DFT-PBEsol predicts that the (100) surface of tetragonal KAgTe (#129) (slab thickness = 14.2 Å) has an average nearest-neighbor distance ⟨d$_{NN}$⟩ of 2.972 angstrom, a film thickness (nucleus to nucleus) of 12.10 angstrom and a shortest interatomic distance of 2.737 angstrom.

PBE+D3(BJ) predicts that tetragonal Si$_{5}$C$_{3}$Ge$_{2}$ (#119) has a formation energy from the elements of 0.23 eV/atom.